DFT results

[DFT-r2SCAN] ZnMn3Cr8S16 (R3m): mean on site force constant (Zn) = 96 N/m, mean on site force constant (Mn) = 121 N/m, mean on site force constant (Cr) = 195 N/m, mean on site force constant (S) = 151 N/m
[HSE06 + spin-orbit coupling] Ca3SeO6 (R-3), electrons: Seebeck coefficient at 900 K (doping 1e+18 per cm³) = -604 μV/K, Seebeck coefficient at 900 K (doping 1e+19 per cm³) = -407 μV/K, Seebeck coefficient at 900 K (doping 1e+20 per cm³) = -218 μV/K, Seebeck coefficient at 900 K (doping 1e+21 per cm³) = -75 μV/K
[r²SCAN+rVV10] ordered Mg0.5Cd0.5Te (Amm2): highest phonon frequency = 283 cm-1, highest longitudinal phonon frequency at gamma = 278 cm-1, mean phonon frequency = 128 cm-1, Debye temperature of the mean phonon frequency = 245 K, widest phonon gap = 45 cm-1, zero point energy = 23.8 meV/atom
[HSE06 + spin-orbit coupling] Sr(OH)I (Pnma), holes: Seebeck coefficient at 600 K (doping 1e+18 per cm³) = 734 μV/K, Seebeck coefficient at 600 K (doping 1e+19 per cm³) = 536 μV/K, Seebeck coefficient at 600 K (doping 1e+20 per cm³) = 338 μV/K, Seebeck coefficient at 600 K (doping 1e+21 per cm³) = 143 μV/K
[DFT-r2SCAN] YSi3N5 (P212121), at 300 K: lattice thermal conductivity = 4.5 W/(m K), isotopically pure lattice thermal conductivity = 4.5 W/(m K), lattice thermal conductivity in 100 nm grains = 3.2 W/(m K), lattice thermal diffusivity = 2.0 mm²/s, isochoric heat capacity = 2.19 MJ/(m³ K), heat capacity weighted anharmonic linewidth percent of frequency = 1.2
[DFT-r2SCAN] AgBi2S3Cl (P21/m): nearest neighbours (Bi–S) = 2.59 Å, nearest neighbours (Ag–S) = 2.71 Å, nearest neighbours (Bi–Cl) = 3.01 Å
[r²SCAN and r²SCAN+rVV10] SrIn2Se4 (strontium indium selenide) (Cccm): electronic permittivity = 6.13, ionic permittivity = 4.63, refractive index = 2.48, birefringence = 0.365, reflectance below the gap = 0.180, electronic polarisability = 30.6 Å³ per formula unit
[HSE06 + spin-orbit coupling] AuAsSe (Pca21), free holes: highest power factor over relaxation time (300 K) = 16 ×10¹⁰ W/(m K² s), highest power factor over relaxation time (600 K) = 36 ×10¹⁰ W/(m K² s), highest power factor over relaxation time (900 K) = 51 ×10¹⁰ W/(m K² s)
[DFT-r2SCAN] ScGaS3 (scandium gallium sulfide) (Pnma): strongest infrared line = 261 cm-1, strongest infrared line's intensity = 769 km/mol, total infrared intensity = 2275 km/mol, highest polar longitudinal frequency = 415 cm-1
[HSE06 + spin-orbit coupling] Ba2CaTeO6 (Fm-3m), holes: Seebeck coefficient at 600 K (doping 1e+18 per cm³) = 819 μV/K, Seebeck coefficient at 600 K (doping 1e+19 per cm³) = 621 μV/K, Seebeck coefficient at 600 K (doping 1e+20 per cm³) = 423 μV/K, Seebeck coefficient at 600 K (doping 1e+21 per cm³) = 225 μV/K
[DFT-r2SCAN] Ag2B2Se3S (C2) (remark: signs depend on the cell's orientation): piezoelectric stress coefficient (e14) = -0.14 C/m², piezoelectric stress coefficient (e16) = -0.12 C/m², piezoelectric stress coefficient (e21) = -0.27 C/m², piezoelectric stress coefficient (e22) = -0.05 C/m², piezoelectric stress coefficient (e23) = 0.20 C/m², piezoelectric stress coefficient (e25) = 0.07 C/m²
[HSE06 + spin-orbit coupling] Sr4AsNTe (Cmcm): undoped conductivity over relaxation time (a, 600 K) = 8.4e-05 ×10¹⁸ per Ω m s, undoped conductivity over relaxation time (a, 900 K) = 0.0063 ×10¹⁸ per Ω m s, undoped conductivity over relaxation time (b, 600 K) = 2.5e-05 ×10¹⁸ per Ω m s, undoped conductivity over relaxation time (b, 900 K) = 0.0018 ×10¹⁸ per Ω m s, undoped conductivity over relaxation time (c, 600 K) = 8.3e-05 ×10¹⁸ per Ω m s, undoped conductivity over relaxation time (c, 900 K) = 0.0063 ×10¹⁸ per Ω m s